Calculated properties

DFT-PBE gives rhombohedral Mg2Ni3P (space group R-3m, No. 166) a calculated band gap of 0.00 eV.